{"compound": "hcp Ru", "space_group": "P63/mmc", "method": "AM05", "lattice constant a [Å]": 2.686, "lattice constant c [Å]": 4.239, "experimental value": "a = 2.706, c = 4.282 Å (close-packed hexagonal)"}
{"compound": "NaClO3 (sodium chlorate)", "space_group": "P213", "method": "r²SCAN", "cohesive energy [eV per atom]": 2.91}